Simulation summary

SnBiBaF$_{7}$ in P4/nmm, no. 129
functional: r2SCAN meta-GGA
mass density: 6.51 g/cc
energy relative to the most stable decomposition products: 91 meV/atom
cohesive energy E$_{c}$: 4.33 eV atom⁻¹

VTi$_{2}$CaN$_{4}$ in P2/c, no. 13
functional: r2SCAN meta-GGA
mass density: 4.88 g/cc
energy relative to the most stable decomposition products: 55 meV/atom
cohesive energy E$_{c}$: 6.03 eV atom⁻¹
density of states at the Fermi energy: 0.17 per eV per atom

CdHf$_{3}$B$_{4}$ in R$\bar{3}$m, no. 166
functional: r2SCAN meta-GGA
mass density: 11.20 g/cc
energy relative to the most stable decomposition products: 13 meV/atom
cohesive energy E$_{c}$: 6.43 eV atom⁻¹
density of states at the Fermi energy: 0.32 per eV per atom

GaIrAg$_{2}$ in Amm2, no. 38
functional: r2SCAN meta-GGA
mass density: 12.53 g/cc
energy relative to the most stable decomposition products: 22 meV/atom
cohesive energy E$_{c}$: 4.12 eV atom⁻¹
density of states at the Fermi energy: 0.27 per eV per atom

AlOs$_{3}$Tc$_{4}$ in C2/m, no. 12
functional: r2SCAN meta-GGA
mass density: 14.65 g/cc
energy relative to the most stable decomposition products: 57 meV/atom

GaMo$_{2}$VB$_{4}$ in Pmmm, no. 47
functional: r2SCAN meta-GGA
mass density: 7.51 g/cc
energy relative to the most stable decomposition products: 70 meV/atom
cohesive energy E$_{c}$: 5.93 eV atom⁻¹
density of states at the Fermi energy: 0.33 per eV per atom

Heusler GaVFe$_{2}$
functional: r2SCAN meta-GGA
mass density: 7.93 g/cc
cohesive energy E$_{c}$: 4.37 eV atom⁻¹
density of states at the Fermi energy: 0.348 per eV per atom

Fe$_{2}$Co$_{3}$Ca$_{3}$O$_{12}$ in I4$_{1}$/acd, no. 142
functional: r2SCAN+U
mass density: 4.39 g/cc
energy relative to the most stable decomposition products: 80 meV/atom

Co$_{4}$CaO$_{8}$ in F$\bar{4}$3m, no. 216, NM calculation
functional: r2SCAN meta-GGA
mass density: 4.85 g/cc
cohesive energy E$_{c}$: 4.78 eV atom⁻¹
density of states at the Fermi energy: 1.544 per eV per atom

Ag$_{2}$SiO$_{5}$ in P2$_{1}$, no. 4
functional: r2SCAN meta-GGA
mass density: 4.65 g/cc
energy relative to the most stable decomposition products: 51 meV/atom
cohesive energy E$_{c}$: 4.24 eV atom⁻¹

In$_{2}$Ag$_{5}$La in P4/mmm, no. 123
functional: r2SCAN meta-GGA
mass density: 8.77 g/cc
energy relative to the most stable decomposition products: 131 meV/atom
cohesive energy E$_{c}$: 3.01 eV atom⁻¹
density of states at the Fermi energy: 0.36 per eV per atom

Au$_{2}$Zn$_{2}$O$_{3}$ in P$\bar{1}$, no. 2
functional: r2SCAN meta-GGA
mass density: 9.84 g/cc
energy relative to the most stable decomposition products: 139 meV/atom
cohesive energy E$_{c}$: 3.46 eV atom⁻¹

barium monoferrite in Cmc2$_{1}$, no. 36
functional: r2SCAN meta-GGA
mass density: 4.83 g/cc
energy relative to the most stable decomposition products: -45 meV/atom
cohesive energy E$_{c}$: 5.43 eV atom⁻¹
lab value: density 4.806 g/cm³ (orthorhombic, X-ray density, XRD Rietveld refinement)

ZrCr$_{2}$ZnSe$_{6}$ in Cm, no. 8
functional: r2SCAN+rVV10
mass density: 5.34 g/cc
energy relative to the most stable decomposition products: 98 meV/atom
cohesive energy E$_{c}$: 4.11 eV atom⁻¹

PbTcNa$_{2}$ in R3m, no. 160
functional: r2SCAN meta-GGA
mass density: 5.74 g/cc
energy relative to the most stable decomposition products: 48 meV/atom
cohesive energy E$_{c}$: 2.94 eV atom⁻¹
density of states at the Fermi energy: 0.52 per eV per atom

Pt$_{3}$Co$_{13}$ in Imm2, no. 44
functional: r2SCAN meta-GGA
mass density: 11.99 g/cc
energy relative to the most stable decomposition products: 27 meV/atom
cohesive energy E$_{c}$: 4.97 eV atom⁻¹
density of states at the Fermi energy: 0.68 per eV per atom

MoZr$_{3}$N$_{6}$ in Cmc2$_{1}$, no. 36
functional: r2SCAN meta-GGA
mass density: 6.06 g/cc
energy relative to the most stable decomposition products: 19 meV/atom
cohesive energy E$_{c}$: 6.52 eV atom⁻¹

FeCoSe$_{3}$ in R3c, no. 161
functional: r2SCAN+rVV10
mass density: 7.00 g/cc
energy relative to the most stable decomposition products: 117 meV/atom
cohesive energy E$_{c}$: 3.86 eV atom⁻¹
density of states at the Fermi energy: 0.34 per eV per atom

Mo$_{3}$LaN$_{5}$ in Pma2, no. 28
functional: r2SCAN meta-GGA
mass density: 7.43 g/cc
energy relative to the most stable decomposition products: -10 meV/atom
cohesive energy E$_{c}$: 5.88 eV atom⁻¹
density of states at the Fermi energy: 0.28 per eV per atom

AlZnN in P3, no. 143
functional: r2SCAN meta-GGA
mass density: 4.86 g/cc
energy relative to the most stable decomposition products: 81 meV/atom
cohesive energy E$_{c}$: 4.29 eV atom⁻¹
density of states at the Fermi energy: 0.12 per eV per atom

Ag$_{3}$BaP in P3m1, no. 156
functional: r2SCAN meta-GGA
mass density: 7.00 g/cc
energy relative to the most stable decomposition products: 160 meV/atom
cohesive energy E$_{c}$: 3.18 eV atom⁻¹
density of states at the Fermi energy: 0.14 per eV per atom

Fe$_{5}$GeSi$_{4}$ in P2$_{1}$2$_{1}$2$_{1}$, no. 19
functional: r2SCAN meta-GGA
mass density: 6.84 g/cc
energy relative to the most stable decomposition products: 54 meV/atom
density of states at the Fermi energy: 0.41 per eV per atom

NiVF4 in P-421m
functional: r2SCAN+U
mass density: 4.36 g/cc
energy relative to the most stable decomposition products: 54 meV/atom

RuCaSiO$_{5}$ in C2/c, no. 15
functional: r2SCAN meta-GGA
mass density: 4.47 g/cc
energy relative to the most stable decomposition products: 34 meV/atom
cohesive energy E$_{c}$: 5.87 eV atom⁻¹